First-principles data

| Compound | System | Theory | Remark | d(Ti–H) [Å] | Smallest bond length d(Ti–Ti) [Å] | d<sub>max</sub>(Ti–Ti) [Å] | Substrate–adsorbate bond distance d(Ti–N) [Å] |
|---|---|---|---|---|---|---|---|
| bare (0001)-oriented titanium surface | surface Ti atom (bonded to H and 9 Ti, and to N of the adsorbate; 0.1 Å above the adsorbate-free surface's top heavy atom) beside the adsorbed product of the step NH3 → NH2* + H* (NH3 dissociates at a bond to H), coverage 0.84 × 10¹⁴ cm⁻² | r2SCAN+rVV10 | the product may have lower forms | 1.98 | 2.82 | 2.97 | 2.17 |